First-principles data

formula & space group & system & functional & remark & result \\
\hline
c-boron monophosphide & - & $\mathrm{B_{P}}$ & r2SCAN with HSE06 band edges & further charges may be stable & unpaired electrons (charge 0) 0.00; unpaired electrons (charge -1) 1; unpaired electrons (charge -2) 0.00 \\
Na$_3$AgO$_2$ & #72 & $\mathrm{N_{O}}$, at the allowed chemical potentials that minimize its formation energy & r2SCAN with HSE06 band edges & - & formation energy with Fermi level at valence band top (charge +1) 4.14 eV; formation energy with Fermi level at valence band top (charge 0) 3.81 eV; formation energy with Fermi level at valence band top (charge -1) 5.42 eV \\
ScGe$_{0.5}$Ga$_{0.5}$ & #63 & disordered solid solution & DFT (r2SCAN) & - & mixing energy -22.1 meV/atom; interaction parameter -0.177 eV per shared site; net spin moment 0.00 μB/atom; density 4.96 g/cm³; volume above Vegard's law -0.1 % \\
WMoTe$_2$Se$_2$ & #187 & $\mathrm{Va_{W}}$ & DD-RSH-CAM & further charges may be stable & transition level above valence band (-1/-2) 0.74 eV; transition level below conduction band (-1/-2) 0.30 eV \\